Computed values

## TiAg2Cu3Al4 in Cm, no. 8
PBEsol results
bulk modulus B: 111 GPa